Task: estimate the r2SCAN+rVV10 result for SnCu₂CaGeTe₄ [P1, #1] (element: Sn).
Answer: range of the isomer shifts of ¹¹⁹Sn's sites 0.01 mm/s and quadrupole splitting of ¹¹⁹Sn 0.17 mm/s